When CoAgCu2Al6 in P3m1 is calculated with PET-OMat-S (machine-learned potential), the Voigt–Reuss–Hill shear modulus is 57.12 GPa, the aggregate Young's modulus Y (VRH) is 145.5 GPa, the elastic constant C11 is 180.0 GPa, the elastic constant C12 is 81.49 GPa, the elastic constant C13 is 52.02 GPa and the elastic constant C33 is 233.5 GPa. When Cs2AuSb in Cmcm is calculated with PBEsol+D3(BJ) (remark: doubtful: it relaxed to a cell whose proportions differ from the given one's by over 8%), the Voigt–Reuss–Hill shear modulus is 7.16 GPa, the aggregate Young's modulus Y (VRH) is 19.46 GPa, the Voigt-Reuss-Hill Poisson ratio ν_VRH is 0.360, the isotropic aggregate VP is 2.192 km s⁻¹, the S-wave velocity of the polycrystalline material is 1.026 km s⁻¹ and the Debye characteristic temperature from elastic data is 104.4 K.